Crystal, System, Functional, Remark, Result
α-cristobalite SiO2(101) with 4.9 single silanols per nm², "reaction O-WCl4* + AlEt3 → O-WEtCl3* + AlEt2Cl (ligand swap with a co-reactant; following O-H* + WCl5 → O-WCl4* + HCl; the grafted W is bonded to one O and one OH of the surface), 1.63 nm² cell", RPBE//r2SCAN+rVV10, not checked against measurements, "adsorption energy before reaction (negative if bound) 0.10 eV; reaction energy (from the separated reactants to the separated products) -1.08 eV; reaction energy (from the separated reactants to the separated products, at the best site found) -0.82 eV; reaction energy (from the separated reactants to the adsorbed products, before desorption) -0.67 eV; desorption energy of the gaseous product -0.41 eV"
"HF-modified GaN(0001) (1.9 HF adsorbed per nm², top Ga initially 75% OH-capped and 25% H2O-capped)", "removal of one surface atom as NH3(g), 1.05 nm² supercell", RPBE//r2SCAN+rVV10, "not checked against measurements; a rebuilt layer, which a real surface needn't reach; an upper bound; the polar slab has an unscreened field; the starting surface has a lower form", "removal energy (at the easiest site found, with any ligands taken from the surface) 0.70 eV"